At the r²SCAN+rVV10 level, interstitial Pt in wurtzite CdS (P63mc) shows a Q_Bader(Pt), q = +2 of 0.23 e, a Q_Bader(Pt), q = +1 of -0.10 e and a Q_Bader(Pt), q = 0 of -0.30 e.

At the r²SCAN+rVV10 level, a Pt-on-Sb substitution in orthorhombic antimony selenide (Pnma) (Wyckoff position 4c, coordinated by 6 Se at an average distance of 2.95 Å) shows a Q_Bader(Pt), q = +3 of 0.19 e, a Q_Bader(Pt), q = +1 of 0.22 e, a Q_Bader(Pt), q = -1 of 0.01 e and a Q_Bader(Pt), q = -3 of -0.25 e.

According to r²SCAN, a Pt-on-La substitution in C-type lanthanum oxide (Wyckoff position 24d, coordinated by 6 O at an average distance of 2.45 Å) has a Q_Bader(Pt), q = -3 of -0.21 e.

At the r²SCAN level, a Pt interstitial defect in ordered Mg0.5Zn0.5O (Pmc21) (atomically ordered alloy) (remark: this charge state isn't settled) shows a Q_Bader(Pt), q = +4 of 1.36 e, a Q_Bader(Pt), q = +2 of 0.63 e, a Q_Bader(Pt), q = +1 of 0.17 e and a Q_Bader(Pt), q = 0 of -0.26 e.

According to r²SCAN, a Pt-on-Mg substitution in ordered Mg0.25Zn0.75Se (P-43m) (atomically ordered alloy) (remark: this charge state isn't settled) has a Q_Bader(Pt), q = +2 of 0.19 e and a Q_Bader(Pt), q = +1 of 0.19 e.

According to r²SCAN, a Pt-on-Ga substitution in ordered Ga0.25Al0.75P (P-43m) (atomically ordered alloy) (remark: this charge state isn't settled) has a Q_Bader(Pt), q = +1 of -0.25 e, a Q_Bader(Pt), q = 0 of -0.22 e and a Q_Bader(Pt), q = -1 of -0.29 e.